According to r2SCAN on r2SCAN+rVV10 geometries, a C atom (bonded to 2 H and 2 C; 3.2 Å above the adsorbate-free surface's top heavy atom) of intact adsorbed butanal on pristine TiN(100) (θ = 0.86 nm⁻²) (remark: the hole is probably overscreened in this small cell) has a Bader charge on C in the core-hole state, including the charge of the hole of -1.04 e and a change in adsorbate Bader electron population from the ground state to the core-hole state (overestimates electron transfer) of 0.47.
According to rev-vdW-DF2, the reaction Ti(CH3CH(CH2)CH3)Cl3* + H* → TiCl3* + CH3CH(CH3)CH3* on Al-terminated γ-TiAl(110) (remark: this method missed its lab check; a much lower path may exist) has an ETS − EIS, with the reactants adsorbed separately as the initial state of 1.31 eV.
At the rev-vdW-DF2 level, Si2H6* + F* → SiH3SiH2* + HF* on Mo(110) (7.1 F/nm² precoverage) (supercell area of 1.12 nm²) (remark: this method missed its lab check on clean surfaces' barriers; the layer rearranges into a higher form than its reference, and a lower one may exist; an adsorbate has partly split; an adsorbed state may be short-lived; it may split as it lands) shows an ETS − EIS, with the reactants adsorbed separately as the initial state of 1.66 eV.
At the r2SCAN+SOC + Boltzmann transport with a constant mean free path level, C15 W2Hf (Fd-3m, #227) (r2SCAN lattice parameters and atomic positions) (remark: not checked against measurements) shows an orbital contribution to the transverse MR ratio (3-axis avg., B·λ = 100 T·nm) of 0.66 %, an orbital contribution to the transverse MR ratio (3-axis avg., B·λ = 1000 T·nm) of 27 %, a longitudinal Lorentz-force magnetoresistance Δρ/ρ0 (three-axis mean, B × mean free path = 100 T nm) of 0.098 % and a longitudinal Lorentz-force magnetoresistance Δρ/ρ0 (three-axis mean, B × mean free path = 1000 T nm) of 3.5 %.
According to transition-state theory on rev-vdW-DF2//r2SCAN+rVV10, the reaction RuCpEt(CO)2 → Ru(C5H5)Et(CO)* + CO (RuCpEt(CO)2 = dicarbonyl(cyclopentadienyl)(ethyl)ruthenium) at a full inhibitor layer of acetic acid (bound by AcOH + OH* → C2H3O2* + H2O; 0.7 per nm²) on methylated a-SiO2 (SiOCH model) with 2.8 Si-CH3 and 1.4 OH per nm² (1.45 nm² slab cell, gas phase at 10 Pa) (remark: not checked against measurements; from a constrained structure, not a true saddle; one patch of a glass that a learned potential made; the slab may have a lower form; with estimated vibrations) has a log10(r_net / s⁻¹) per site at 150 °C, competing reactions neglected of -22.9, a log10(r_net / s⁻¹) per site at 250 °C, competing reactions neglected of -18.8 and a log10(r_net / s⁻¹) per site at 350 °C, competing reactions neglected of -16.0.
At the r2SCAN level, the bcc W(110) / D023 Al3Zr(114) junction (written bottom/top, 16:2 surface unit cells matched, mismatch strain up to 1.6%, each crystal twisted by 15° from the previous one (close-packed rows)) (remark: an idealized interface) shows a net Bader charge of the lower W normalized to interface area of -7.6 e/nm² and a Q_Bader/A of the upper Al3Zr of 7.6 e/nm².
At the r2SCAN level, a Ga atom (bonded to 4 O; 2.50 Å from the defect) at interstitial H (charge -1; as a hydroxyl; nearest metals Ga at 2.5 Å, In at 2.8 Å, Zn at 2.8 Å, Zn at 3.2 Å and Ga at 3.3 Å) in amorphous indium gallium zinc oxide with an atomic ratio of In:Ga:Zn = 3:1:2 (remark: such values missed their lab check; a learned potential made the glass; it may ionize in a larger cell; metals trap two of the electrons, and in HSE06 such forms are almost never as stable as charge +1) shows a C_Q (e²qQ/h) of ⁷¹Ga of 25.2 MHz and an asymmetry parameter η of the electric field gradient tensor of 0.64.
At the HISS level, an O vacancy near the interface of monoclinic HfO2(001) on amorphous SiO2 (1.5 Å into the monoclinic HfO2 from interface 1, total charge 0, reaction: the O vacancy + H2 → 2 H on its cations) (remark: one path at one site in one model; the H2 is bound to the site; the start is hardly a minimum; not checked against measurements) shows an energy change from the isolated neutral site and gaseous H2 to the initial state of -0.08 eV.
According to r2SCAN + defect scattering theory, carbon at an interstitial site (C_i) in cubic AlOs (Pm-3m, #221) (remark: not checked against measurements; spin-orbit coupling would change it) has a Δρ0/c in the dilute limit of 3.72 μΩ cm per at.%.
At the LDA level, TiO2 (rutile) ((100) film strained 25% of the way to the lattice of RhO2, space group Pnnm, the ideal rutile cell's axes, single domain at 0 K and fixed strain) (remark: the same calculation in r2SCAN+rVV10 missed its lab check; functionals disagree on whether it's polar; undoped rutile TiO2 comes out much too soft) shows an out-of-plane differential permittivity averaged over fields from −1 to +1 MV/cm of 205, an induced out-of-plane polarisation at a field of 1 MV/cm of 18.03 μC cm⁻² and an out-of-plane Wst at 1 MV/cm of 8.12 J/cm³.
According to ωB97M-V/SMD//B3LYP-D4 with no outer waters, the aqueous conversion of [In(C2O4)(OH)(H2O)3] (octahedral, singlet, ligand bound by 2 carboxyl O) to [In(C2O4)(OH)(H2O)4] (pentagonal bipyramidal, singlet, ligand bound by 2 carboxyl O) (balanced by liquid water; ligand, in any protonation state: oxalate) (remark: not checked against measurements) has a standard Gibbs free energy change at 25 °C of 14.3 kJ mol⁻¹.
According to transition-state theory on r2SCAN+rVV10, the reaction Mo(CO)6 → Mo(CO)5* + CO at a full inhibitor layer of acetylacetone (enol) (bound by Hacac + NH2* → C5H7O2* + NH3; 3.4 per nm²), less one molecule per cell, on amorphous Si3N4 film surface with NH2 and NH site densities of 4.3 and 4.3 nm⁻², respectively (1.16 nm² slab cell, gas phase at 10 Pa) (remark: not checked against measurements; from a constrained structure, not a true saddle; its edge-sharing tetrahedra may be unusually reactive; one patch of a glass that a learned potential made; the slab has a lower form; with estimated vibrations) has a log10(r_net / s⁻¹) per site at 150 °C, competing reactions neglected of -16.8, a log10(r_net / s⁻¹) per site at 250 °C, competing reactions neglected of -13.7 and a log10(r_net / s⁻¹) per site at 350 °C, competing reactions neglected of -11.5.
At the r2SCAN+rVV10 level, a shorted capacitor of polar (Pca21) Hf0.5Zr0.5O2 (111) between Ru(0001) electrodes (6 cation planes thick, ordered alloy, at +2% biaxial strain, hcp Ru strained to fit the film, abrupt single-domain model, polarization counted from cubic fluorite, planes counted from the interface that the polarization points away from) (remark: not checked against measurements) shows an out-of-plane polar offset Δz(cation–anion) at cation plane 1 of 0.13 Å, an out-of-plane polar offset Δz(cation–anion) at cation plane 2 of 0.17 Å, an out-of-plane polar offset Δz(cation–anion) at cation plane 3 of 0.16 Å, an out-of-plane polar offset Δz(cation–anion) at cation plane 4 of 0.16 Å, an out-of-plane polar offset Δz(cation–anion) at cation plane 5 of 0.16 Å and an out-of-plane polar offset Δz(cation–anion) at cation plane 6 of 0.21 Å.
According to RPBE//rev-vdW-DF2, CH3CH2OH(ads) → CH3CH2O(ads) + H(ads) on the Ni(111) surface (remark: not checked against measurements) has a reaction energy relative to isolated adsorbed species, without coadsorbate interactions of -0.35 eV.
At the LC-ωPBE-D3(BJ)/SMD//B3LYP-D4 level, aqueous-phase Al–O bond scission by HF2⁻ in the aluminum silicate model cluster [Al(OH)3-OSi(OH)3]⁻ (plus 3 explicit H2O, etchant conc. 1 M, route beginning with attachment of the incoming group to the metal) (remark: this method missed its lab check; continuum solvation is poor at so high a charge; includes the metal's uptake of water; the metal may hold too few waters; forms with a further bridge, which can be much lower, were left out) shows a G(reactant complex) − G(separated reactants) at 25 °C of 7.6 kJ mol⁻¹, a Gibbs free energy of the first transition state (Al-F bond formation) relative to the separated reactants at 25 °C of 39.0 kJ mol⁻¹, a free-energy difference at 25 °C (first intermediate, with the bond intact and a non-water entering group attached to the metal, minus separated reactants) of -19.2 kJ mol⁻¹, a Gibbs free energy change ΔG on going from the separated reactants to the second TS (Al–F bond formation) at 25 °C of 4.1 kJ mol⁻¹, a G(INT2) − G(separated reactants) at 25 °C (bond intact, new non-aqua ligand on the metal) of -12.1 kJ mol⁻¹ and a Gibbs free energy change from the isolated reactants to transition state 3 (aluminum–oxygen bond scission) at 25 °C of 26.2 kJ mol⁻¹.
According to rev-vdW-DF2, an ordered monolayer of the thiol C8H18S (R-SH → RS* + H*, R = octyl, H* on a surface anion) on bare rutile SnO2(110) (2.33 molecules per nm², 1 per cell) (remark: this kind of calculation missed its lab check; sensitive to the slab's thickness; such changes were mostly too negative) has a coating-induced vacuum level shift without band bending of -1.37 eV.